Computed values

Within r²SCAN+rVV10, antipolar orthorhombic Hf0.5Zr0.5O2 (space group Pbca) in which gadolinium and titanium substitute for 6.25% and 3.12% of the cations, respectively, and 1.56% of the oxygen sites are left empty to compensate (fully relaxed, single Zr15Hf14Gd2TiO63 SQS) (remark: not checked against measurements) is found to have an energy relative to the polar orthorhombic Pca2_1 phase of -11.0 meV per formula unit.
Within LDA, t-phase (P42/nmc) HfO2 with Al dopants on 6.25% of cation sites and both compensating (1.56%) and uncompensated (1.56%) vacancies on the O sublattice (fully relaxed, single Hf30Al2O62 SQS) (remark: the same calculation in r2SCAN+rVV10 missed its lab check; the tetragonal cell is distorted, and is tetragonal only on average) is found to have an energy relative to the polar orthorhombic Pca2_1 phase of 28.0 meV per formula unit.
Within PBEsol, Ti-doped monoclinic Hf0.5Zr0.5O2 (P21/c) with 25% of cation sites substituted (fully relaxed, single Hf12Zr12Ti8O64 SQS) (remark: not checked against measurements) is found to have an energy relative to the polar orthorhombic Pca2_1 phase of -75.9 meV per formula unit.
antipolar orthorhombic ZrO2 (space group Pbca) in which gadolinium and germanium substitute for 12.5% and 6.25% of the cations, respectively, and 3.12% of the oxygen sites are left empty to compensate (fully relaxed, single Zr26Gd4Ge2O62 SQS) was studied in r2SCAN (remark: not checked against measurements; the polar phase is strongly distorted), where its energy relative to the polar orthorhombic Pca2_1 phase equals 8.1 meV per formula unit.